Computed values

Q: What does PBE0-D3(BJ)//ωB97X-D3(BJ) give for the gas-phase dissociative ionization e⁻ + La(NH2)(OiPr)2 → La(NH2)(OiPr)⁺ + OiPr + 2 e⁻ (remark: not checked against measurements)?
A: The reaction threshold energy from thermochemistry at 0 K is 9.30 eV.

Q: What does PBE0-D3(BJ)//ωB97X-D3(BJ) give for the gas-phase dissociative electron attachment e⁻ + AsMe2(OtBu) → AsMe(OtBu)⁻ + CH3 (remark: not checked against measurements)?
A: The reaction threshold energy from thermochemistry at 0 K is 1.95 eV.

Task: estimate the ωB97M-V//ωB97X-D3(BJ) result for the gas-phase dissociative ionization e⁻ + Hf(NHMe)(NMe2)3 → Hf(NMe2)3⁺ + NHMe + 2 e⁻ (remark: not checked against measurements).
Answer: reaction threshold energy from thermochemistry at 0 K 9.59 eV

Q: What does B2GP-PLYP-D3(BJ)//ωB97X-D3(BJ) give for electron-impact ion-pair formation ScCl<sub>3</sub>(THF) → ScCl<sub>2</sub>(THF)⁺ + Cl⁻ in the gas phase (thf: tetrahydrofuran) (remark: not checked against measurements)?
A: The reaction threshold energy from thermochemistry at 0 K is 7.58 eV.

Task: estimate the ωB97M-V//ωB97X-D3(BJ) result for the gas-phase ion-pair formation e⁻ + La(OH)(OiPr)2 → La(OH)(OiPr)⁺ + OiPr⁻ + e⁻ (remark: not checked against measurements).
Answer: reaction threshold energy from thermochemistry at 0 K 7.77 eV

Q: What does r2SCAN-D4//ωB97X-D3(BJ) give for the gas-phase ion-pair formation e⁻ + BCl2(hfac) → BCl(hfac)⁺ + Cl⁻ + e⁻ (hfac: hexafluoroacetylacetonato) (remark: not checked against measurements)?
A: The reaction threshold energy from thermochemistry at 0 K is 6.98 eV.

Task: estimate the B2GP-PLYP-D3(BJ)//ωB97X-D3(BJ) result for the gas-phase ion-pair formation e⁻ + MgCp(SiMe3) → MgCp⁻ + SiMe3⁺ + e⁻ (remark: not checked against measurements).
Answer: reaction threshold energy from thermochemistry at 0 K 7.67 eV

Task: estimate the ωB97M-V//ωB97X-D3(BJ) result for the gas-phase ion-pair formation e⁻ + Hf(NMe2)(OH) → Hf(OH)⁻ + NMe2⁺ (rearranged) + e⁻ (remark: not checked against measurements; an electronic state is unsure).
Answer: reaction threshold energy from thermochemistry at 0 K 9.76 eV

Task: estimate the PBE0-D3(BJ)//ωB97X-D3(BJ) result for the gas-phase dissociative ionization e⁻ + VCl3(NEt2) → VCl2(NEt2)⁺ + Cl + 2 e⁻ (remark: not checked against measurements).
Answer: reaction threshold energy from thermochemistry at 0 K 11.07 eV

Q: What does B2GP-PLYP-D3(BJ)//ωB97X-D3(BJ) give for the gas-phase dissociative electron attachment e⁻ + FeCpEt(CO)2 → FeCp(CO)2 + C2H5⁻ (remark: not checked against measurements; spin-contaminated)?
A: The reaction threshold energy from thermochemistry at 0 K is 2.36 eV.

Task: estimate the B2GP-PLYP-D3(BJ)//ωB97X-D3(BJ) result for the gas-phase dissociative ionization e⁻ + BCl2(iPr-amd) → BCl(iPr-amd) + Cl⁺ + 2 e⁻ (iPr-amd: N,N'-diisopropylacetamidinato) (remark: not checked against measurements).
Answer: reaction threshold energy from thermochemistry at 0 K 17.34 eV

Task: estimate the ωB97M-V//ωB97X-D3(BJ) result for the gas-phase dissociative electron attachment e⁻ + SbH(iPr)2 → SbH(iPr)⁻ + iPr (remark: not checked against measurements).
Answer: reaction threshold energy from thermochemistry at 0 K 0.99 eV

Q: What does ωB97M-V//ωB97X-D3(BJ) give for the gas-phase dissociative ionization e⁻ + SiI(NMe2)3 → SiI(NMe2)2 + NMe2⁺ (rearranged) + 2 e⁻ (remark: not checked against measurements)?
A: The reaction threshold energy from thermochemistry at 0 K is 9.92 eV.

Task: estimate the r2SCAN-D4//ωB97X-D3(BJ) result for the gas-phase dissociative ionization e⁻ + SiEt(NMe2)2 → SiEt(NMe2) + NMe2⁺ (rearranged) + 2 e⁻ (remark: not checked against measurements).
Answer: reaction threshold energy from thermochemistry at 0 K 8.27 eV

Task: estimate the CCSD(T)//ωB97X-D3(BJ) result for the gas-phase dissociative electron attachment e⁻ + Ge(allyl)Me3 → GeMe3 + allyl⁻ (remark: not checked against measurements).
Answer: reaction threshold energy from thermochemistry at 0 K 2.41 eV

Q: What does r2SCAN-D4//ωB97X-D3(BJ) give for the gas-phase dissociative ionization e⁻ + SiCl2(SMe) → SiCl2 + SMe⁺ (rearranged) + 2 e⁻ (remark: not checked against measurements)?
A: The reaction threshold energy from thermochemistry at 0 K is 10.13 eV.

Q: What does PBE0-D3(BJ)//ωB97X-D3(BJ) give for the gas-phase dissociative ionization e⁻ + MnEt(CO)5 → MnEt(CO)4 + CO⁺ + 2 e⁻ (remark: not checked against measurements)?
A: The reaction threshold energy from thermochemistry at 0 K is 15.03 eV.

Q: What does r2SCAN-D4//ωB97X-D3(BJ) give for the gas-phase dissociative ionization e⁻ + W(CO)4(NCMe) → W(CO)4 + MeCN⁺ + 2 e⁻ (NCMe: acetonitrile) (remark: not checked against measurements)?
A: The reaction threshold energy from thermochemistry at 0 K is 13.39 eV.

Task: estimate the r2SCAN-D4//ωB97X-D3(BJ) result for the gas-phase ion-pair formation e⁻ + Mn(OH)(acac) → Mn(acac)⁺ + OH⁻ + e⁻ (acac: acetylacetonato) (remark: not checked against measurements).
Answer: reaction threshold energy from thermochemistry at 0 K 8.92 eV

Q: What does B2GP-PLYP-D3(BJ)//ωB97X-D3(BJ) give for the gas-phase dissociative ionization e⁻ + InMe2(SMe) → InMe2 + SMe⁺ (rearranged) + 2 e⁻ (remark: not checked against measurements)?
A: The reaction threshold energy from thermochemistry at 0 K is 11.03 eV.

Q: What does CCSD(T)//ωB97X-D3(BJ) give for the gas-phase ion-pair formation e⁻ + MoO2(OiPr) → MoO(OiPr)⁺ + O⁻ + e⁻ (remark: not checked against measurements; some of this molecule's thresholds have a large triples correction)?
A: The reaction threshold energy from thermochemistry at 0 K is 12.60 eV.

Task: estimate the B2GP-PLYP-D3(BJ)//ωB97X-D3(BJ) result for the gas-phase ion-pair formation e⁻ + Y(iPr)Cl<sub>2</sub> → YCl<sub>2</sub>⁻ + iPr⁺ + e⁻ (remark: not checked against measurements).
Answer: reaction threshold energy from thermochemistry at 0 K 8.36 eV

Q: What does CCSD(T)//ωB97X-D3(BJ) give for the gas-phase dissociative ionization e⁻ + Mn(CO)4 → Mn(CO)3⁺ + CO + 2 e⁻ (remark: not checked against measurements; a large triples correction; a ground state's spin is unsure)?
A: The reaction threshold energy from thermochemistry at 0 K is 8.02 eV.

Q: What does ωB97M-V//ωB97X-D3(BJ) give for the gas-phase dissociative electron attachment e⁻ + Sc(NH2)(OiPr)2 → Sc(NH2)(OiPr)⁻ + OiPr (remark: not checked against measurements)?
A: The reaction threshold energy from thermochemistry at 0 K is 4.40 eV.